Calculated properties

Q: What does GGA-PBEsol give for TaMn2Cr3 in Amm2?
A: The mean distance from Mn to its 8 nearest neighbours is 2.504 Å.